Computed values

Calculations on the point defect Co_Ti⁰ (11-fold site) in Ti₆CoS₂ (P31m) (27-atom simulation cell, with respect to the elemental phases) with DFT-r2SCAN yield a defect formation enthalpy ΔHf of 1.86 eV.
Calculations on the point defect V_Sc⁰ in Sc₂Ni₃Si (P6₃/mmc) (36-atom simulation cell, with respect to the elemental phases) with DFT-r2SCAN yield a defect formation enthalpy ΔHf of 2.12 eV.